CsCdI3 (caesium cadmium triiodide) in Pm-3m was studied in r2SCAN, where its magnetic moment equals 0.00 μB/atom.
Within r2SCAN, GdAuSi in P-6m2 is found to have a magnetic moment of 0.00 μB/atom.